Relaxed structures from a DFT study of these cases:
- RuO4 adsorbed on a full inhibitor layer of benzenethiol (bound by PhSH → C6H5S* + ½ H2; 1.9 per nm²) on bare Ru(0001)
- the reaction RuO4 → RuO3* + O* at a full inhibitor layer of benzenethiol (bound by PhSH → C6H5S* + ½ H2; 1.9 per nm²) on bare Ru(0001)
- RuO4 adsorbed on a full inhibitor layer of benzenethiol (bound by PhSH → C6H5S* + ½ H2; 1.9 per nm²), less one molecule per cell, on bare Ru(0001)
- the reaction RuO4 → RuO3* + O* at a full inhibitor layer of benzenethiol (bound by PhSH → C6H5S* + ½ H2; 1.9 per nm²), less one molecule per cell, on bare Ru(0001)

They can include metastable forms and reference structures, such as a clean host or a free molecule. Learned potentials proposed many of the starting structures, and made any amorphous part.

A slab (C12H10O4Ru101S2), relaxed in r2SCAN+rVV10 with the first 50 atoms held:
129
Lattice="13.485 0 0 -6.7425 11.6784 0 0 0 22.5" pbc="T T F"
Ru 0 1.557 6
Ru 2.697 1.557 6
Ru 5.394 1.557 6
Ru 8.091 1.557 6
Ru 10.788 1.557 6
Ru -1.349 3.893 6
Ru 1.348 3.893 6
Ru 4.045 3.893 6
Ru 6.742 3.893 6
Ru 9.439 3.893 6
Ru -2.697 6.229 6
Ru 0 6.229 6
Ru 2.697 6.229 6
Ru 5.394 6.229 6
Ru 8.091 6.229 6
Ru -4.046 8.564 6
Ru -1.349 8.564 6
Ru 1.348 8.564 6
Ru 4.045 8.564 6
Ru 6.742 8.564 6
Ru -5.394 10.9 6
Ru -2.697 10.9 6
Ru 0 10.9 6
Ru 2.697 10.9 6
Ru 5.394 10.9 6
Ru 1.348 0.779 8.126
Ru 4.045 0.779 8.126
Ru 6.742 0.779 8.126
Ru 9.439 0.779 8.126
Ru 12.136 0.779 8.126
Ru 0 3.114 8.126
Ru 2.697 3.114 8.126
Ru 5.394 3.114 8.126
Ru 8.091 3.114 8.126
Ru 10.788 3.114 8.126
Ru -1.349 5.45 8.126
Ru 1.348 5.45 8.126
Ru 4.045 5.45 8.126
Ru 6.742 5.45 8.126
Ru 9.439 5.45 8.126
Ru -2.697 7.786 8.126
Ru 0 7.786 8.126
Ru 2.697 7.786 8.126
Ru 5.394 7.786 8.126
Ru 8.091 7.786 8.126
Ru -4.046 10.121 8.126
Ru -1.349 10.121 8.126
Ru 1.348 10.121 8.126
Ru 4.045 10.121 8.126
Ru 6.742 10.121 8.126
Ru -0.016 1.567 10.244
Ru 2.711 1.562 10.222
Ru 10.781 1.561 10.249
Ru 4.057 3.88 10.246
Ru 2.701 6.206 10.231
Ru -4.045 8.567 10.239
Ru 1.335 8.575 10.221
Ru 4.066 8.577 10.227
Ru -5.383 10.886 10.243
Ru 0.003 10.903 10.233
Ru 5.394 1.561 10.259
Ru 8.089 1.551 10.255
Ru -1.352 3.91 10.27
Ru 1.358 3.886 10.263
Ru 6.741 3.89 10.255
Ru 9.446 3.905 10.256
Ru -2.693 6.245 10.252
Ru 0.003 6.228 10.263
Ru 5.395 6.227 10.26
Ru 8.099 6.229 10.279
Ru -1.356 8.561 10.266
Ru 6.75 8.555 10.255
Ru -2.704 10.904 10.273
Ru 2.699 10.898 10.251
Ru 5.389 10.903 10.255
Ru 1.344 0.76 12.264
Ru 6.758 0.794 12.289
Ru 9.431 0.802 12.285
Ru -0.016 3.115 12.303
Ru 5.441 3.112 12.306
Ru 8.082 3.07 12.296
Ru 10.79 3.053 12.287
Ru 1.377 5.429 12.289
Ru 6.754 5.433 12.296
Ru 5.433 7.723 12.346
Ru -0.005 7.791 12.331
Ru 2.716 7.777 12.252
Ru 8.008 7.754 12.349
Ru -4.041 10.128 12.337
Ru -1.301 10.149 12.284
Ru 4.032 10.123 12.312
Ru 6.674 10.154 12.33
Ru 12.115 0.739 12.356
Ru 4.066 0.751 12.359
Ru 2.716 3.138 12.357
Ru -1.271 5.403 12.383
Ru 9.383 5.358 12.374
Ru 4.086 5.468 12.353
Ru -2.664 7.786 12.399
Ru 1.322 10.154 12.399
O -4.129 8.559 13.534
C 1.227 2.192 14.32
O -1.196 4.971 14.319
O 9.285 5.118 14.335
S 4.409 6.782 14.318
C 1.6 7.166 14.332
C 2.994 9.21 14.349
S 6.401 11.511 14.315
C 2.47 0.052 14.441
C 1.222 0.752 14.374
C 2.899 7.772 14.353
C 3.718 0.772 14.522
C 3.697 2.208 14.483
C 2.46 2.929 14.495
Ru -2.657 6.067 14.504
C 0.403 7.959 14.468
C 0.536 9.401 14.512
C 1.814 10.022 14.537
H 0.286 2.709 14.556
H 1.524 6.098 14.568
H 3.966 9.646 14.611
H -4.286 10.685 14.74
H 4.595 2.738 14.795
H -0.32 9.961 14.878
H 1.931 11.019 14.946
H 4.565 0.28 14.985
H 2.429 3.91 14.953
H -0.436 7.535 15.002
O -2.532 7.405 15.538

A slab (C12H10O4Ru101S2), relaxed in r2SCAN+rVV10 with the first 50 atoms held:
129
Lattice="13.485 0 0 -6.7425 11.6784 0 0 0 22.5" pbc="T T F"
Ru 0 1.557 6
Ru 2.697 1.557 6
Ru 5.394 1.557 6
Ru 8.091 1.557 6
Ru 10.788 1.557 6
Ru -1.349 3.893 6
Ru 1.348 3.893 6
Ru 4.045 3.893 6
Ru 6.742 3.893 6
Ru 9.439 3.893 6
Ru -2.697 6.229 6
Ru 0 6.229 6
Ru 2.697 6.229 6
Ru 5.394 6.229 6
Ru 8.091 6.229 6
Ru -4.046 8.564 6
Ru -1.349 8.564 6
Ru 1.348 8.564 6
Ru 4.045 8.564 6
Ru 6.742 8.564 6
Ru -5.394 10.9 6
Ru -2.697 10.9 6
Ru 0 10.9 6
Ru 2.697 10.9 6
Ru 5.394 10.9 6
Ru 1.348 0.779 8.126
Ru 4.045 0.779 8.126
Ru 6.742 0.779 8.126
Ru 9.439 0.779 8.126
Ru 12.136 0.779 8.126
Ru 0 3.114 8.126
Ru 2.697 3.114 8.126
Ru 5.394 3.114 8.126
Ru 8.091 3.114 8.126
Ru 10.788 3.114 8.126
Ru -1.349 5.45 8.126
Ru 1.348 5.45 8.126
Ru 4.045 5.45 8.126
Ru 6.742 5.45 8.126
Ru 9.439 5.45 8.126
Ru -2.697 7.786 8.126
Ru 0 7.786 8.126
Ru 2.697 7.786 8.126
Ru 5.394 7.786 8.126
Ru 8.091 7.786 8.126
Ru -4.046 10.121 8.126
Ru -1.349 10.121 8.126
Ru 1.348 10.121 8.126
Ru 4.045 10.121 8.126
Ru 6.742 10.121 8.126
Ru 8.096 1.512 10.18
Ru -0.02 1.569 10.234
Ru 2.712 1.565 10.228
Ru 6.731 3.912 10.241
Ru 9.459 3.914 10.237
Ru 2.696 6.21 10.225
Ru 8.098 6.247 10.25
Ru 1.333 8.575 10.215
Ru 4.066 8.581 10.231
Ru -5.391 10.888 10.233
Ru -0.008 10.892 10.244
Ru 5.394 1.577 10.27
Ru 10.787 1.575 10.259
Ru -1.355 3.881 10.273
Ru 1.353 3.89 10.276
Ru 4.055 3.88 10.265
Ru -2.704 6.233 10.255
Ru 0.007 6.232 10.265
Ru 5.408 6.234 10.266
Ru -4.058 8.564 10.275
Ru -1.341 8.573 10.25
Ru 6.761 8.564 10.256
Ru -2.697 10.909 10.275
Ru 2.705 10.889 10.266
Ru 5.4 10.907 10.267
Ru 8.097 3.016 12.193
Ru 2.703 7.788 12.238
Ru 1.337 0.781 12.255
Ru 6.774 0.771 12.276
Ru 9.437 0.78 12.277
Ru -0.02 3.16 12.322
Ru -1.334 5.448 12.286
Ru 1.329 5.434 12.304
Ru 4.058 5.498 12.327
Ru -2.675 7.809 12.288
Ru 5.366 7.771 12.335
Ru -4.02 10.066 12.324
Ru -1.364 10.124 12.297
Ru 4.054 10.137 12.312
Ru 12.123 0.749 12.362
Ru 4.078 0.774 12.358
Ru 2.69 3.141 12.354
Ru 5.482 3.175 12.384
Ru 10.763 3.162 12.391
Ru 6.711 5.402 12.428
Ru 9.528 5.419 12.439
Ru -0.025 7.776 12.351
Ru 8.099 7.895 12.364
Ru 6.724 10.137 12.362
Ru 1.346 10.162 12.362
O 8.112 6.356 13.533
O 6.41 4.211 14.098
O 9.867 4.201 14.083
C 2.519 0.032 14.345
C 1.283 2.173 14.336
S 4.33 6.849 14.305
C 1.512 7.097 14.342
C 2.781 7.776 14.343
C 2.787 9.217 14.336
S 6.436 11.51 14.307
C 1.264 0.735 14.353
C 3.765 0.74 14.515
C 3.753 2.171 14.523
C 2.519 2.898 14.507
Ru 8.14 3.441 14.474
C 0.277 7.824 14.502
C 0.323 9.26 14.497
C 1.567 9.968 14.517
H 0.342 2.692 14.566
H 1.508 6.028 14.582
H 3.734 9.716 14.578
H -4.244 10.638 14.58
H -0.571 9.791 14.816
H 4.642 2.692 14.864
H 4.604 0.223 14.966
H 2.497 3.883 14.959
H -0.569 7.326 14.962
H 1.614 10.962 14.951
O 8.088 2.052 15.446

A slab (C12H10O4Ru101S2, net moment 0.6 μB), relaxed in r2SCAN+rVV10 with the first 50 atoms held:
129
Lattice="13.485 0 0 -6.7425 11.6784 0 0 0 22.5" pbc="T T F"
Ru 0 1.557 6
Ru 2.697 1.557 6
Ru 5.394 1.557 6
Ru 8.091 1.557 6
Ru 10.788 1.557 6
Ru -1.349 3.893 6
Ru 1.348 3.893 6
Ru 4.045 3.893 6
Ru 6.742 3.893 6
Ru 9.439 3.893 6
Ru -2.697 6.229 6
Ru 0 6.229 6
Ru 2.697 6.229 6
Ru 5.394 6.229 6
Ru 8.091 6.229 6
Ru -4.046 8.564 6
Ru -1.349 8.564 6
Ru 1.348 8.564 6
Ru 4.045 8.564 6
Ru 6.742 8.564 6
Ru -5.394 10.9 6
Ru -2.697 10.9 6
Ru 0 10.9 6
Ru 2.697 10.9 6
Ru 5.394 10.9 6
Ru 1.348 0.779 8.126
Ru 4.045 0.779 8.126
Ru 6.742 0.779 8.126
Ru 9.439 0.779 8.126
Ru 12.136 0.779 8.126
Ru 0 3.114 8.126
Ru 2.697 3.114 8.126
Ru 5.394 3.114 8.126
Ru 8.091 3.114 8.126
Ru 10.788 3.114 8.126
Ru -1.349 5.45 8.126
Ru 1.348 5.45 8.126
Ru 4.045 5.45 8.126
Ru 6.742 5.45 8.126
Ru 9.439 5.45 8.126
Ru -2.697 7.786 8.126
Ru 0 7.786 8.126
Ru 2.697 7.786 8.126
Ru 5.394 7.786 8.126
Ru 8.091 7.786 8.126
Ru -4.046 10.121 8.126
Ru -1.349 10.121 8.126
Ru 1.348 10.121 8.126
Ru 4.045 10.121 8.126
Ru 6.742 10.121 8.126
Ru 8.095 1.511 10.185
Ru -0.019 1.569 10.234
Ru 2.711 1.565 10.228
Ru 6.728 3.913 10.239
Ru 9.462 3.915 10.235
Ru 2.695 6.21 10.225
Ru 8.097 6.247 10.249
Ru 1.333 8.576 10.215
Ru 4.066 8.581 10.232
Ru -5.391 10.887 10.233
Ru -0.008 10.893 10.244
Ru 5.393 1.576 10.269
Ru 10.789 1.574 10.257
Ru -1.355 3.88 10.272
Ru 1.353 3.891 10.275
Ru 4.056 3.879 10.264
Ru -2.705 6.233 10.255
Ru 0.006 6.233 10.264
Ru 5.407 6.234 10.266
Ru -4.059 8.564 10.275
Ru -1.342 8.573 10.25
Ru 6.761 8.564 10.257
Ru -2.698 10.908 10.275
Ru 2.704 10.89 10.266
Ru 5.4 10.906 10.267
Ru 8.099 3.016 12.186
Ru 2.703 7.787 12.239
Ru 1.336 0.78 12.256
Ru 6.774 0.774 12.276
Ru 9.437 0.782 12.276
Ru -0.019 3.16 12.321
Ru -1.335 5.447 12.286
Ru 1.329 5.434 12.304
Ru 4.058 5.497 12.326
Ru -2.675 7.809 12.288
Ru 5.366 7.771 12.334
Ru -4.021 10.065 12.324
Ru -1.363 10.123 12.297
Ru 4.053 10.136 12.312
Ru 12.124 0.748 12.361
Ru 4.077 0.773 12.358
Ru 2.69 3.14 12.353
Ru 5.484 3.174 12.381
Ru 10.759 3.162 12.387
Ru 6.711 5.399 12.427
Ru 9.528 5.416 12.439
Ru -0.025 7.776 12.35
Ru 8.099 7.893 12.365
Ru 6.723 10.136 12.363
Ru 1.345 10.162 12.364
O 8.111 6.352 13.535
O 6.399 4.199 14.094
O 9.878 4.188 14.081
C 2.516 0.031 14.345
C 1.28 2.171 14.336
S 4.331 6.847 14.306
C 1.513 7.096 14.34
C 2.782 7.774 14.343
C 2.789 9.215 14.336
S 6.434 11.508 14.307
C 1.261 0.734 14.354
C 3.762 0.739 14.515
C 3.75 2.17 14.523
C 2.516 2.897 14.507
Ru 8.139 3.462 14.503
C 0.278 7.824 14.501
C 0.326 9.26 14.502
C 1.57 9.967 14.519
H 0.338 2.691 14.565
H 1.507 6.027 14.58
H 3.737 9.714 14.579
H -4.247 10.637 14.58
H -0.567 9.792 14.821
H 4.64 2.691 14.862
H 4.601 0.223 14.967
H 2.494 3.882 14.959
H -0.568 7.326 14.959
H 1.618 10.962 14.95
O 8.089 2.075 15.472
